Simulation summary

Crystal & System & Theory & Remark & Shortest Al–Ni bond length [angstrom] & max. Al-Ni bond distance [angstrom] & Internuclear distance of the aluminum-aluminum bond [angstrom] & Al(surface)-O(adsorbate) bond distance [angstrom] \\
\hline
bare NiAl(110) & surface Al atom (bonded to 6 Ni and 2 Al, and to O of the adsorbate; 0.2 Å above the adsorbate-free surface's top heavy atom) beside reacted MoOCl4 (split into Cl3MoO (on Al and Ni) and Cl (on Al and Ni)), coverage 1.08 per nm² & r2SCAN+rVV10 & other products may be lower & 2.45 & 2.67 & 2.89 & 1.90 \\